We ran LAK on r2SCAN geometries on an O atom (bonded to 3 In and 1 Zn; 2.90 Å from the defect) at an O vacancy holding one H (charge -1; as H on metal; the missing O was bonded to 3 In and 1 Zn; nearest metals In at 1.8 Å, In at 2.3 Å, Zn at 2.7 Å, In at 3.7 Å and In at 3.8 Å) in amorphous In-Zn mixed oxide with a molar In-to-Zn ratio of 2:1 (remark: such values missed their lab check; a learned potential made the glass; it may ionize in a larger cell; metals trap two of the electrons, and in HSE06 such forms are almost never as stable as charge +1; the sign means little, as η is near 1) and found that its electric quadrupole coupling constant C_Q of the O-17 nucleus is 1.30 MHz. We ran r²SCAN on an O atom (neighbours Ga at 1.82 Å (which has 4 O), Ga at 1.84 Å (4 O), Zn at 2.01 Å (4 O); 2.84 Å from the defect) at an O vacancy holding one H (charge +1; as H on metal; the missing O was bonded to 2 Ga and 1 Zn; nearest metals Ga at 1.8 Å, Zn at 2.0 Å, Ga at 2.8 Å, Ga at 3.5 Å and Ga at 3.6 Å) in amorphous Ga-Zn mixed oxide with a molar Ga-to-Zn ratio of 1:1 (remark: such values missed their lab check; a learned potential made the glass; the sign means little, as η is near 1) and found that its electric quadrupole coupling constant C_Q of the O-17 nucleus is -3.80 MHz and its electric field gradient asymmetry parameter is 0.97. We ran r²SCAN on an O atom (bonded to 1 In and 2 Ga; 3.74 Å from the defect) at an O vacancy holding two H (charge 0; as two H on metals; the missing O was bonded to 2 In and 2 Ga; nearest metals Ga at 2.2 Å, In at 2.3 Å, In at 2.4 Å, Ga at 2.5 Å and In at 3.4 Å) in In-Ga-Zn oxide (amorphous, 2:3:1 metal atomic ratio) (remark: such values missed their lab check; a learned potential made the glass) and found that its electric quadrupole coupling constant C_Q of the O-17 nucleus is 5.69 MHz and its electric field gradient asymmetry parameter is 0.63. We ran HSE06 on r2SCAN geometries on an O atom (bonded to 1 In and 2 Ga; 2.53 Å from the defect) at an O vacancy holding one H (charge -1; as H on metal; the missing O was bonded to 1 In and 2 Ga; nearest metals Ga at 1.9 Å, Ga at 1.9 Å, Zn at 3.0 Å, Ga at 3.1 Å and Ga at 3.2 Å) in In-Ga-Zn oxide (amorphous, 1:2:1 metal atomic ratio) (remark: such values missed their lab check; a learned potential made the glass; it may ionize in a larger cell; metals trap two of the electrons, and in HSE06 such forms are almost never as stable as charge +1; includes a lasting rearrangement of the glass) and found that its electric quadrupole coupling constant C_Q of the O-17 nucleus is 5.29 MHz. When an O atom (bonded to 2 In and 2 Ga at 1.88 to 2.39 Å) in In-Ga-Zn oxide (amorphous, 3:2:1 metal atomic ratio) (pristine structure from quench run 4) is calculated with LAK on r2SCAN geometries (remark: such values missed their lab check; a learned potential made the glass), the electric quadrupole coupling constant C_Q of the O-17 nucleus is -2.25 MHz. We ran r²SCAN on an O atom (bonded to 1 In and 2 Ga; 2.72 Å from the defect) at an O vacancy holding two H (charge +2; as one H on metal and a hydroxyl; the missing O was bonded to 3 Ga; nearest metals Ga at 1.8 Å, Ga at 2.3 Å, Ga at 2.7 Å, Ga at 3.0 Å and Ga at 3.0 Å) in amorphous In-Ga oxide (In:Ga = 1:2) (remark: such values missed their lab check; a learned potential made the glass) and found that its electric quadrupole coupling constant C_Q of the O-17 nucleus is 4.51 MHz and its electric field gradient asymmetry parameter is 0.28. We ran r²SCAN on an O atom (bonded to 3 In and 1 Zn; 2.89 Å from the defect) at an O vacancy (charge +2; the missing O was bonded to 2 In and 2 Zn; nearest metals In at 2.1 Å, In at 2.2 Å, Zn at 2.4 Å, Zn at 2.7 Å and Zn at 3.3 Å) in amorphous In-Zn oxide (In:Zn = 1:1) (remark: such values missed their lab check; a learned potential made the glass) and found that its electric quadrupole coupling constant C_Q of the O-17 nucleus is -2.33 MHz and its electric field gradient asymmetry parameter is 0.40. We ran LAK on r2SCAN geometries on an O atom (bonded to 1 In and 2 Ga at 1.84 to 2.10 Å) in amorphous In-Ga-Zn oxide (In:Ga:Zn = 1:3:2) (defect-free, quenched sample 8) (remark: such values missed their lab check; a learned potential made the glass) and found that its electric quadrupole coupling constant C_Q of the O-17 nucleus is 5.13 MHz. When an O atom (bonded to 1 In, 1 Ga and 2 Zn; to 1 In and 2 Zn without the defect; 3.61 Å from the defect) at interstitial H (charge +1; as a hydroxyl; nearest metals Ga at 2.3 Å, Ga at 2.6 Å, In at 2.8 Å, Zn at 2.9 Å and In at 3.0 Å) in melt-quenched amorphous InGaZnO4 (quench rate 3 K/ps) is calculated with LAK on r2SCAN geometries (remark: such values missed their lab check; a learned potential made the glass; includes a lasting rearrangement of the glass), the electric quadrupole coupling constant C_Q of the O-17 nucleus is 2.14 MHz. We ran r2SCAN with semicore states on an O atom (bonded to 2 Ga and 2 Zn at 1.84 to 2.48 Å) in amorphous Ga-Zn oxide (Ga:Zn = 1:5) (defect-free, quenched sample 3) (remark: such values missed their lab check; a learned potential made the glass; the sign means little, as η is near 1) and found that its electric quadrupole coupling constant C_Q of the O-17 nucleus is 4.01 MHz. When an O atom (bonded to 2 In and 2 Ga; 3.54 Å from the defect) at interstitial H (charge -1; as a hydroxyl; nearest metals Ga at 2.4 Å, Ga at 2.6 Å, Ga at 2.6 Å, In at 2.7 Å and In at 3.4 Å) in amorphous In-Ga mixed oxide with a molar In-to-Ga ratio of 1:1 is calculated with LAK on r2SCAN geometries (remark: such values missed their lab check; a learned potential made the glass; metals trap two of the electrons, and in HSE06 such forms are almost never as stable as charge +1), the electric quadrupole coupling constant C_Q of the O-17 nucleus is 1.23 MHz. We ran LAK on r2SCAN geometries on an O atom (bonded to 3 In and 1 Zn; 3.08 Å from the defect) at an O vacancy (charge +2; the missing O was bonded to 4 In; nearest metals In at 2.3 Å, In at 2.4 Å, In at 2.4 Å, Zn at 2.8 Å and In at 3.3 Å) in In-Ga-Zn oxide (amorphous, 1:1:2 metal atomic ratio) (remark: such values missed their lab check; a learned potential made the glass; includes a lasting rearrangement of the glass) and found that its electric quadrupole coupling constant C_Q of the O-17 nucleus is 2.67 MHz.